First-principles data

Q: What does HSE06 give for Mg on Hf's site next to Ti on Hf's site in monoclinic HfO2 in P21/c (charge -1, spin 1/2, about C1 symmetry, nucleus: Hf with 7 O at 2.03 to 2.23 Å, 2.17 Å from the atom with the most spin) (remark: this charge is never the stable one; the isotropic part lacks core polarization)?
A: The ¹⁷⁷Hf HFC principal value Aii (lowest in magnitude) is -17.7 MHz, the principal component of A(¹⁷⁷Hf) with the second-largest magnitude is -18.3 MHz and the ¹⁷⁷Hf principal hyperfine coupling constant (largest in magnitude) is -20.5 MHz.